Calculated properties

Within HSE, C20H34N4O4S2 (space group P-1) is found to have a theoretical band gap of 4.2 eV.

Within r2SCAN+U, V11Sb9O40 (space group P-1) is found to have a ΔH_f of -2.1 eV per atom.